According to r2SCAN, the (0001) surface of Ti3In2 in R-3m, #166 (9.8 Å thick film) (remark: doubtful: it includes the strain energy of another functional's geometry) has a surface energy of 1.88 J/m².

According to HSE06, the (101) surface of NiAlNO in P4/nmm, #129 (15.6 Å thick film) (remark: doubtful: it includes the strain energy of another functional's geometry) has a surface energy of 0.39 J/m².

At the HSE06 level, the (11-20) surface of SrCaCu2P2 in P-3m1 (4.0 Å film) (remark: doubtful: it includes the strain energy of another functional's geometry) shows a surface energy of 0.96 J/m².

At the r2SCAN+rVV10 level, the (110) surface of YAg2In in Fm-3m (9.7 Å film) shows a surface energy of 1.35 J/m².

At the HSE12s+SOC level, the (100) surface of Sc5GeTe4 in I4/m (9.1 Å film) (remark: doubtful: it includes the strain energy of another functional's geometry) shows a surface energy of 0.82 J/m².

According to PBEsol, the (110) surface of La2FeGe4 in Amm2, #38 (7.6 Å thick film) (remark: doubtful) has a surface energy of 1.21 J/m².

According to r2SCAN, the (101) surface of MnFeAl4 in P4/mmm, #123 (5.6 Å thick film) (remark: doubtful: it includes the strain energy of another functional's geometry) has a surface energy of 1.91 J/m².

At the HSE06 level, the (010) surface of Zr3Ru2Si4 in C2/m, #12 (8.0 Å thick film) (remark: doubtful: it includes the strain energy of another functional's geometry) shows a surface energy of 2.24 J/m².

At the r2SCAN level, the (100) surface of Sc4GeO8 in C2/m, #12 (15.1 Å thick film) shows a surface energy of 1.31 J/m².

At the PET-MAD-S 1.6+D3(BJ) (machine-learned potential) level, the (11-20) surface of Cs2PbF6 in P-3m1, #164 (6.4 Å thick film) shows a surface energy of 0.41 J/m².

According to SevenNet-l3i5 (machine-learned potential), the (100) surface of AuAsO3 in C2/m (9.7 Å film) has a surface energy of 0.46 J/m².

According to HSE06, the (110) surface of CdSn3Se4 in P4/mmm, #123 (14.7 Å thick film) (remark: doubtful: it includes the strain energy of another functional's geometry) has a surface energy of 0.15 J/m².

At the r2SCAN level, the (001) surface of SrY2F8 in C2 (15.4 Å film) shows a surface energy of 0.63 J/m².

According to PET-OMAD-S (machine-learned potential), the (11-20) surface of InGa4As3Sb2 in R3m, #160 (4.2 Å thick film) has a surface energy of 0.47 J/m².

At the MS-B86bl level, the (100) surface of TaGa2Al in I4/mmm, #139 (15.2 Å thick film) (remark: doubtful: it includes the strain energy of another functional's geometry) shows a surface energy of 1.68 J/m².

At the PET-OMat-S (machine-learned potential) level, the (11-20) surface of Cd4Se3Te in R3m (8.7 Å film) shows a surface energy of 0.22 J/m².

According to HSE06, the (001) surface of LaPd4Sn2 in P42/mnm, #136 (8.5 Å thick film) (remark: doubtful: it includes the strain energy of another functional's geometry) has a surface energy of 1.26 J/m².

At the optB88-vdW level, the (001) surface of CaNi4Sn6 in I-42m, #121 (14.0 Å thick film) (remark: doubtful: it includes the strain energy of another functional's geometry) shows a surface energy of 0.57 J/m².

At the r2SCAN level, the (101) surface of Co2ZnAl3 in P4/mmm, #123 (5.5 Å thick film) (remark: doubtful: it includes the strain energy of another functional's geometry) shows a surface energy of 2.05 J/m².

According to SevenNet-l3i5 (machine-learned potential), the (001) surface of Ag5In2Sn2 in P-1, #2 (11.2 Å thick film) has a surface energy of 0.50 J/m².

According to HSE06, the (101) surface of PtCu4 in I4/mmm, #139 (10.8 Å thick film) (remark: doubtful: it includes the strain energy of another functional's geometry) has a surface energy of 1.60 J/m².

At the r2SCAN level, the (100) surface of YMn2Ge2 in I4/mmm, #139 (7.8 Å thick film) (remark: doubtful) shows a surface energy of 1.54 J/m².

According to HSE06, the (100) surface of LaZnRhGe2 in I-4m2, #119 (6.2 Å thick film) (remark: doubtful: it includes the strain energy of another functional's geometry) has a surface energy of 1.33 J/m².

At the MACE-MPA-0 (machine-learned potential) level, the (10-10) surface of WCo in R-3m (6.2 Å film) shows a surface energy of 2.37 J/m².